Computed values

When MgNb2Ir3 (P4/mmm, no. 123) is calculated with r²SCAN, the lowest q = 0 optical phonon frequency ν_opt (minus sign if imaginary) is 74.75 cm^-1.

We ran r²SCAN on Mg3V2O8 (Cmce, no. 64) (remark: without LO-TO splitting) and found that its highest optical phonon frequency at Γ is 926 cm^-1.

We ran DD-r2SCANH+SOC on MgCdHg2Se4 (Pm, no. 6) (in the MgCdHg2S4 lattice) (remark: doubtful: a control may not isolate what it is meant to, or may not be quite as described) and found that its calculated minimum direct band gap is 1.695 eV.

We ran PBEsol+DMFT on MnP-type VS and found that its maximum long-time d-shell magnetic moment in the paramagnetic phase is 0.394 Bohr magnetons, its largest equal-time local magnetic moment of any d shell is 1.883 Bohr magnetons and its m*/m_band is 1.484.

When Nb2WMo3 (Cmm2) is calculated with PET-OMAD-S (machine-learned potential), the Voigt–Reuss–Hill shear modulus is 74.69 GPa, the Young's modulus (Voigt–Reuss–Hill average) is 201.3 GPa, the Poisson's ratio from the Hill-averaged bulk and shear moduli is 0.348, the longitudinal sound velocity v_l (polycrystalline) is 5.316 km s⁻¹, the polycrystalline transverse sound velocity is 2.569 km s⁻¹ and the elastic-constant Debye temperature T_D is 340.6 K.

We ran r²SCAN on SnGe4 (Imma, no. 74) (ε_biax = +1.2% in the (100) plane) and found that its lowest q = 0 optical phonon frequency ν_opt (minus sign if imaginary) is 51.27 cm^-1.

We ran r2SCAN+rVV10 on ScGeSbSe4 (R3m, no. 160) and found that its D_calc is 5.262 g/cm3, its mean nearest-neighbor separation is 2.684 Å, its cell parameter a is 3.896 Å, its unit-cell parameter c is 39.99 Å and its average distance from the Se site to its first coordination shell is 2.771 Å.

When CsFeF6 (R-3m, no. 166) is calculated with TM, the volume is 16.3 Å³ per atom.